{"formula": "blue gold (AuIn2)", "case": "Ir replacing In, substitution level 1/16", "xc": "r2SCAN meta-GGA", "a [Å]": 6.523, "mean dopant-site bond length (CN = 4) [Å]": 2.861, "change in cell volume per atom [%]": -2.529}
{"formula": "ScCuO2", "case": "(11-20)-oriented film, thickness ≈ 10 Å, Al substituted for the outermost Sc", "xc": "DFT (PBEsol)", "calculated smallest valence-to-conduction band gap at the same k-point [eV]": 2.229}
{"formula": "CuGaSTe", "sg": "Cc", "xc": "BEEF-vdW", "hole conductivity effective mass (directional harmonic mean) [m₀]": 0.248}
{"formula": "SrCoAsO6", "sg": "P312", "xc": "PBEsol+DMFT", "max. long-lived d moment (PM state) [μ_B]": 1.855, "maximum equal-time d-shell moment [μ_B]": 2.242}
{"formula": "ordered FrZn0.5Cd0.5Sb0.75As0.25", "sg": "Imm2", "xc": "DFT (PBEsol)", "cell volume per atom [Å3/atom]": 37.2}
{"formula": "Y8Al", "sg": "I4/mmm", "case": "(101) surface plane, 8.7 Å thick film", "xc": "PET-OMat-S (machine-learned potential)", "surface formation energy [J/m²]": 0.90}
{"formula": "La4Ni3Sb8", "sg": "P-4m2", "xc": "PBEsol+DMFT", "max. long-lived d moment (PM state) [μ_B]": 0.075, "maximum equal-time d-shell moment [μ_B]": 0.989}
{"formula": "SrRhNiGa2", "sg": "I-4m2", "case": "(100) surface plane, 4.1 Å thick film", "xc": "HSE06 hybrid DFT", "DOS within ~0.2 eV of EF [states/eV per atom]": 0.527}
{"formula": "TiVO4", "sg": "Imm2", "case": "(010) surface plane, 7.5 Å thick film", "xc": "SOGGA", "maximum local spin moment [μ_B]": 1.014}
{"formula": "LaAuS2", "sg": "C2/m", "xc": "HSE06 hybrid DFT", "calculated smallest valence-to-conduction band gap at the same k-point [eV]": 2.588}
{"formula": "DyAgTe2", "sg": "P-421m", "xc": "HISS", "net magnetic moment μ [μB per atom]": 1.25}
{"formula": "K4InCl5", "sg": "I4/m", "xc": "r2SCAN meta-GGA", "cell volume per atom [Å3/atom]": 31.4}
{"formula": "Sr2AlGeAs", "sg": "P-1", "case": "neutral Ge-on-Al antisite, 30-atom cell, μi = μi(pure element)", "xc": "MS1", "remark": "doubtful: it includes the strain energy of another functional's geometry", "formation energy [eV]": 0.58}
{"formula": "In6AsSb5", "sg": "P4mm", "xc": "r2SCAN meta-GGA", "a [Å]": 5.615, "unit-cell parameter c [Å]": 10.57}
{"formula": "YPtP", "sg": "P-6m2", "xc": "DFT (PBEsol)", "cell volume per atom [Å3/atom]": 18.5}
{"formula": "Pd9CuBi2", "sg": "P4/mmm", "case": "Pb replacing Bi, substitution level 1/4", "xc": "r2SCAN+SOC", "substitution energy E_sub [eV]": -0.23}
{"formula": "Hf2S3", "sg": "C2/m", "case": "(010) surface, 21.2 Å film", "xc": "WC", "DOS within ~0.2 eV of EF [states/eV per atom]": 0.338}
{"formula": "NbS", "sg": "P-6m2", "case": "Fe replacing Nb, 25% Fe doping", "xc": "HSE06 hybrid DFT", "DOS within ~0.4 eV of EF [states/eV per atom]": 0.350, "spin polarisation near the Fermi level [%]": -16.73, "total magnetization of the cell [μ_B]": 3.145, "maximum local spin moment [μ_B]": 3.295}
{"formula": "BiSbSeTe2", "sg": "Cm", "case": "nanosheet, layer count 2", "xc": "r2SCAN+D3(BJ)", "remark": "doubtful", "electron affinity (EA) [eV]": 5.08}
{"formula": "TiMoN", "sg": "I41md", "xc": "MACE-MPA-0 (machine-learned potential)", "lowest zone-center optical phonon frequency (negative if imaginary) [cm-1]": 125.7}
{"formula": "Mn2InTaO6", "sg": "R3", "case": "Pb replacing In, substitution level 1/4", "xc": "HSE06 hybrid DFT", "remark": "doubtful: the run may have ended in a false, metastable or unconverged electronic or spin state", "calculated largest spacing between adjacent energy levels near the Fermi level [eV]": 3.167, "calculated HOMO-LUMO gap [eV]": 3.167, "total magnetization of the cell [μ_B]": 3, "maximum local spin moment [μ_B]": 4.561}
{"formula": "CaMg2Cu2", "sg": "C2/m", "case": "neutral interstitial B atom, 45-atom cell, μi = μi(pure element)", "xc": "HSE06 hybrid DFT", "remark": "doubtful: it includes the strain energy of another functional's geometry", "formation energy [eV]": 1.62}
{"formula": "TaNb2VN4", "sg": "P3m1", "xc": "DFT (PBEsol)", "a [Å]": 2.889, "unit-cell parameter c [Å]": 11.21, "D_calc [g cm⁻³]": 9.712, "⟨dNN⟩ [Å]": 2.165, "smallest interatomic separation [Å]": 2.104}
{"formula": "NiCu6Zn", "sg": "P4/mmm", "xc": "MACE-MPA-0 (machine-learned potential)", "heat of formation [eV atom⁻¹]": -0.03}
{"formula": "ordered Hf0.5Zr0.5S1.5Se0.5", "sg": "C2/m", "case": "nanosheet, 1L nanosheet", "xc": "rVV10", "energy of cleavage [J/m²]": 0.37}
{"formula": "Sr6AgCu", "sg": "P-31c", "case": "Cd substituting for Ag, 1 in 4", "xc": "DFT (PBEsol)", "substitution energy E_sub [eV]": 0.25}
{"formula": "ordered V3As0.5P0.5", "sg": "Pm-3", "xc": "r2SCAN meta-GGA", "cell volume per atom [Å3/atom]": 12.6}
{"formula": "W3B2", "sg": "P4/mbm", "case": "neutral B vacancy, 30-atom cell, W-rich", "xc": "PET-OMAD-S (machine-learned potential)", "formation energy [eV]": 0.45}
{"formula": "Sn3O4", "sg": "Pbam", "case": "(100) surface plane, 7.3 Å thick film", "xc": "DFT (PBEsol)", "calculated band-gap energy [eV]": 1.11, "experiment": "Sn3O4 (phase not stated): optical gap = 2.62 eV (hydrothermally grown microspheres)"}
{"formula": "W7Ni6", "sg": "R-3m", "xc": "DFT (PBEsol)", "DOS within ~0.4 eV of EF [states/eV per atom]": 0.956, "shear modulus (VRH average) [GPa]": 88.03, "Hill-averaged Young's modulus [GPa]": 240.6, "C11 [GPa]": 417.0, "C12 [GPa]": 298.2, "C13 [GPa]": 198.6}
{"formula": "ordered Sb2Se0.5Te2.5", "sg": "Imm2", "case": "(100) surface plane, 4.3 Å thick film", "xc": "r2SCAN meta-GGA", "⟨dNN⟩ [Å]": 2.723, "film thickness (nucleus to nucleus) [Å]": 3.791, "smallest interatomic separation [Å]": 2.588}
{"formula": "Sc4Rh2Ga", "sg": "R-3m", "case": "(0001) surface, 14.5 Å film", "xc": "HSE06 hybrid DFT", "work function φ [eV]": 2.78}